First-principles data

| compound | space group | theory | result |
|---|---|---|---|
| Na4BaP2 | No. 166 | DFT-PBEsol | hole mass (harmonic mean over directions) 0.714 m_e; shear modulus (Hill average) 19.13 GPa; Young's modulus (Hill average) 47.60 GPa; elastic constant C11 64.80 GPa; elastic constant C12 22.91 GPa |
| SrLaAuIn | F-43m | HSE12s | density of states within about 0.2 eV of the Fermi level 0.665 states/eV per atom; mean Fermi velocity 4.936 10⁵ m/s |